Computed values

With LAK on r2SCAN geometries, we obtain for an O atom (bonded to 2 In, 1 Ga and 1 Zn; to 2 In and 1 Ga without the defect; 3.86 Å from the defect) at an O vacancy holding two H (charge +2; as one H on metal and a hydroxyl; the missing O was bonded to 3 Zn; nearest metals Zn at 1.8 Å, Zn at 2.2 Å, Zn at 2.5 Å, Zn at 3.2 Å and In at 3.7 Å) in amorphous InGaZnO4 (cooled at 270 K/ps) (remark: such values missed their lab check; a learned potential made the glass) a ¹⁷O quadrupole coupling C_Q (eQV_zz/h) of -1.74 MHz.